chlorinated α-phase Al2O3(0001) bearing 5.1 terminal chlorine (Cl) and 5.1 bridging OH groups per nm², surface O atom (bonded to 3 Al, and to Al of the adsorbate; 2.7 Å below the adsorbate-free surface's top heavy atom) beside the adsorbed product of the step O-H* + AlMe2(OiPr) → O-AlMe(OiPr)* + CH4, coverage 0.73 per nm² by HSE06 ΔSCF on r2SCAN+rVV10 geometries (remark: its lab check passed, but had no case like this; the product may have lower forms) -> core-level O 1s binding energy (from the vacuum level of the adsorbate-free surface, calibrated to one measured line) 538.17 eV, core-level O 1s binding-energy shift (relative to the substrate's own line) 0.09 eV
zircon-type hafnium silicate, defect pair of a substitutional fluorine impurity at the oxygen site and a substitutional titanium impurity at the hafnium site, in its lowest form at each charge by DD-r2SCAN (remark: the supercell may bias an open shell's anisotropy; not checked against measurements) -> lowest principal value of the elastic dipole (positive if it expands the crystal) (charge 0) -5.5 eV, middle principal value of the elastic dipole (positive if it expands the crystal) (charge 0) -1.0 eV, highest principal value of the elastic dipole (positive if it expands the crystal) (charge 0) 2.8 eV
bixbyite indium oxide (Ia-3, no. 206), defect pair of a substitutional silicon impurity at the indium site and a substitutional zinc impurity at the indium site, charge 0, on the In site with 6 O at 2.13 to 2.23 Å by r²SCAN -> Bader charge of O (one atom 1.1 Å from the defect's centre) -1.51 e, Bader charge of O (one atom 2.4 Å from the defect's centre) -1.28 e, Bader charge of O (one atom 2.5 Å from the defect's centre) -1.49 e, Bader charge of O (one atom 2.6 Å from the defect's centre) -1.49 e, Bader charge of O (mean over 2 atoms 2.7 Å from the defect's centre) -1.27 e, Bader charge of O (one atom 3.2 Å from the defect's centre) -1.27 e
shorted capacitor of polar (Pca21) Hf0.5Zr0.5O2 (001) on Ti-ended TiN(111) and under Au(111), 8 cation planes thick, ordered alloy, rock-salt TiN and fcc Au strained to fit the film, abrupt single-domain model, polarization counted from cubic fluorite, polarized away from the top interface by TASK on r2SCAN+rVV10 geometries (remark: not checked against measurements; the film became distorted at an interface) -> out-of-plane electric field in the film (negative if it opposes the polarization) -12.1 MV/cm
cubic BN (F-43m) with Be on 3.12% of the B sites (2.7×10²¹ cm⁻³), periodic array of neutral dopants, at the undoped r2SCAN lattice, no spin-orbit coupling by r²SCAN (remark: not checked against measurements) -> number of free holes per dopant 1
non-crystalline InGaZnO4, O atom (bonded to 2 Ga and 1 Zn; 3.28 Å from the defect) at interstitial H (charge -1; as H on metal; nearest metals Zn at 1.6 Å, In at 1.9 Å, Zn at 2.5 Å, Ga at 3.5 Å and Ga at 3.5 Å) by HSE06 on r2SCAN geometries (remark: such values missed their lab check; a learned potential made the glass; usually not the lowest form at this charge) -> quadrupole coupling C_Q of ¹⁷O 3.48 MHz
interfacial Cu in the Ir(111)/N-TaN(0001) coincidence interface (N-terminated TaN, WC structure type), one solute atom per 1.02 nm², matched at 16:13 surface cells, rotated by 13.9°, TaN strained by 2.7% and 2.7% by r²SCAN (remark: not checked against measurements; an idealized interface, with no sites tried inside the TaN; the fracture surfaces are metastable) -> free-surface segregation energy from a substitutional site in bulk Ir (negative if bound) (solute on the TaN fracture surface) 0.12 eV
bare, unpassivated (10-10) AlN, F atom (bonded to C; F-C 1.30 Å; one of 2 alike) of intact adsorbed hexafluorobutadiene, coverage 1.08 per nm² by r2SCAN+rVV10 (remark: at best metastable, as a reacted form is lower) -> height above the adsorbate-free surface's top heavy atom 4.2 Å
gas-phase proton-transfer reaction YCl3 + HI → YCl2I + HCl by collision-limit rate theory on r2SCAN-D4//ωB97X-D3(BJ) (remark: the same calculation in ωB97M-V missed its lab check on rates; no saddle was found, and the real rate may be far lower) -> log10 of an upper bound on the rate constant in cm³ molecule⁻¹ s⁻¹ (100 °C, high-pressure limit) -10.5, log10 of an upper bound on the rate constant in cm³ molecule⁻¹ s⁻¹ (200 °C, high-pressure limit) -10.2, log10 of an upper bound on the rate constant in cm³ molecule⁻¹ s⁻¹ (300 °C, high-pressure limit) -10.1, log10 of an upper bound on the rate constant in cm³ molecule⁻¹ s⁻¹ (400 °C, high-pressure limit) -9.9
amorphous Ta2O5 between TiN(001) electrodes with 5.2 more O per nm², added O atom (bonded to 2 Ti at 1.82 to 1.95 Å and 1 Ta at 2.18 Å; 1.8 Å into the amorphous Ta2O5 from the electrode's outer plane) at interstitial O (1.8 Å into the amorphous Ta2O5 from the electrode's outer plane) in a stack by r2SCAN ΔSCF (remark: atoms' shifts narrowly missed their lab check; one small model of the interface; includes a wider rearrangement of the stack; the shift's zero is unsure by a few tenths of an eV) -> core-level O 1s binding-energy shift (relative to the mean line 3 to 5.5 Å from the metal in the amorphous Ta2O5 without the defect) -0.53 eV
six-coordinate site of α-AlF3(01-12), top Al atom (originally bonded to 6 F) carrying 1 NH2 (the surface has 1 F fewer), 1.92 nm² cell by r2SCAN+rVV10 -> Bader charge of the Al atom 2.63 e, total Bader charge of the ligands -0.77 e, outward displacement of the Al atom 0.06 Å, length of the Al atom's shortest bond to the surface 1.86 Å, number of the Al atom's remaining bonds to the surface 4
single Ca atom on freestanding 1T-TiS2 monolayer with one S vacancy in the top S layer, where it lands from above by r2SCAN+rVV10 -> Bader charge of Ca 1.55 e, shortest Ca-S distance 2.66 Å, shortest Ca-Ti distance 3.30 Å
HfZrO4 (HZO) (Pc, no. 7), substitutional yttrium impurity at the zirconium site, polar orthorhombic phase, Hf and Zr in alternate (001) planes, charge 0, spin 1/2, about C1 symmetry, nucleus: O with 2 Hf at 2.05 to 2.28 Å and 1 Zr at 2.18 Å, 2.39 Å from the atom with the most spin by PBEsol on HSE06 geometries (remark: a lower, rearranged state exists) -> isotropic ¹⁷O hyperfine coupling a -20.7 MHz, axial ¹⁷O hyperfine coupling b (A∥ = a + 2b) -41.8 MHz, quadrupole coupling eQVzz/h of ¹⁷O -3.93 MHz, net spin on the atom (in its Voronoi cell) 0.271 electrons
vapor-phase ligand metathesis of VCl4 with SiH(CH3)3 giving VHCl3 and SiCl(CH3)3 by PW6B95-D3(BJ)//ωB97X-D3(BJ) (remark: not checked against measurements) -> reaction enthalpy at 298 K 20.9 kJ/mol
amorphous indium gallium zinc oxide with an atomic ratio of In:Ga:Zn = 10:1:1, Zn atom (bonded to 4 O; 3.76 Å from the defect) at an O vacancy holding one H (charge -1; as H on metal; the missing O was bonded to 4 In; nearest metals In at 2.0 Å, In at 2.4 Å, Zn at 2.6 Å, In at 2.8 Å and In at 2.8 Å) by r²SCAN (remark: not checked against measurements; a learned potential made the glass; it may ionize in a larger cell; metals trap two of the electrons, and in HSE06 such forms are almost never as stable as charge +1; includes a lasting rearrangement of the glass; without the cell's charged background, about 0.2 eV higher per unit of positive charge; with the core hole its sign may differ) -> initial-state Zn 1s binding-energy shift (relative to its element's mean in the defect-free film) -0.03 eV, initial-state Zn 1s binding-energy shift (relative to the same atom without the defect) -0.03 eV
Pd(111)/Al0.67Sc0.33N(0001)/Pt(111) capacitor, listed top to bottom, with wurtzite Al0.67Sc0.33N, short-circuited, 8 cation planes thick, ordered alloy with zigzag chains of the rarer cation, fcc Pt and fcc Pd strained to fit the film, abrupt single-domain model, at the bottom electrode by PBEsol on r2SCAN+rVV10 geometries (remark: the same calculation in r2SCAN+rVV10 missed its lab check; includes any change in the interface's bonding) -> change in the electron barrier on polarization switching (pointing away from the electrode minus toward it) -0.31 eV
an O vacancy with added H near the interface of amorphous HfO2 on amorphous InGaZnO4, 2.0 Å into the amorphous InGaZnO4 from interface 2 by HSE (remark: one site in one model; the passivant doesn't stay bonded at the defect; its depth differs with its charge) -> net spin moment (charge state +3) 0.00 μB, length of the H atom's shortest bond, to O (charge state +3) 0.969 Å, intrinsic atomic orbital (IAO) charge of the H atom (charge state +3) 0.39 e
amorphous In-Ga-Zn oxide (In:Ga:Zn = 3:1:1), O atom (bonded to 2 In and 2 Ga; 2.82 Å from the defect) at interstitial H (charge +1; as a hydroxyl; nearest metals Zn at 2.2 Å, In at 2.4 Å, In at 2.6 Å, Ga at 2.6 Å and In at 2.9 Å) by r²SCAN (remark: such values missed their lab check; a learned potential made the glass) -> quadrupole coupling C_Q of ¹⁷O -1.80 MHz, field-gradient asymmetry η 0.44
ZrO2:Al (tetragonal P42/nmc, 6.25 cat.% Al, compensating V_O at 1.56% of O sites, dopants sequentially filling adjacent cation planes ⊥ polar-phase c axis), stress-free, Zr30Al2O63 cell by r2SCAN+rVV10 -> effective coordination number of Al 4.0, mean bond length of Al 1.813 Å, effective coordination number of Zr 6.5, mean bond length of Zr 2.146 Å, effective coordination number of O 3.1, mean bond length of O 2.118 Å
surface reaction H2O_ads → OH_ads + H_ads on Mo(110) with 5.3 × 10¹⁴ cm⁻² of preadsorbed Cl, 1.12 nm² cell by harmonic transition-state theory on optB88-vdW//rev-vdW-DF2 (remark: the same calculation in rev-vdW-DF2 missed its lab check on clean surfaces' barriers) -> log10 of the forward rate constant in s⁻¹ (200 °C) 6.0, log10 of the forward rate constant in s⁻¹ (300 °C) 7.2, log10 of the forward rate constant in s⁻¹ (400 °C) 8.1, log10 of the backward rate constant in s⁻¹ (300 °C, per site at unit coverages) -2.4
gallium zinc oxide (amorphous, 1 Ga per 5 Zn), Zn atom (with a share of the trapped electrons; neighbours O at 2.03, 2.08 and 2.10 Å; nearest metal Zn at 2.44 Å; 1.54 Å from the defect) at an O vacancy (charge 0; the missing O was bonded to 4 Zn; nearest metals Zn at 1.5 Å, Zn at 1.7 Å, Zn at 2.4 Å, Zn at 2.9 Å and Zn at 3.0 Å) by HSE06 ΔSCF on r2SCAN geometries (remark: not checked against measurements; a learned potential made the glass; includes a lasting rearrangement of the glass) -> core-level Zn 2p binding-energy shift (relative to its element's mean in the defect-free film) -0.31 eV
chlorine-covered α-cristobalite SiO2(101) at 4.9 Cl atoms/nm², etch step (*O)3SiCl + HF(g) → (*O)2SiClF + *OH (HF breaking the Si-O back bond), 1.63 nm² cell by transition-state theory on HSE06-D3(BJ)//r2SCAN+rVV10 with a ωB97M-V cluster correction (remark: r2SCAN+rVV10 missed its lab check on barriers) -> log10 of the rate of crossing the barrier in s⁻¹ (from the gas at 1 Torr, per free site, 25 °C) -16.1, log10 of the rate of crossing the barrier in s⁻¹ (from the gas at 1 Torr, per free site, 250 °C) -8.2, log10 of the rate of crossing the barrier in s⁻¹ (from the gas at 1 Torr, per free site, 600 °C) -3.9, log10 of the rate constant of crossing the barrier in s⁻¹ (from the adsorbed state, 25 °C) -9.5, log10 of the rate constant of crossing the barrier in s⁻¹ (from the adsorbed state, 250 °C) -0.4
VSi2 (vanadium disilicide) (P6222, no. 180), interstitial oxygen diffusion by PBEsol on rescaled r2SCAN geometries (remark: not checked against measurements; a lower path may have been missed; by separate channels that join only at a higher energy) -> migration barrier for diffusion within the (001) plane (without zero-point energy) 0.30 eV, migration barrier for diffusion within the (001) plane (with zero-point energy from r2SCAN) 0.27 eV
WO3 (P21/c), Mn on W's site by HSE (remark: this method missed its lab check) -> highest stable charge 1 e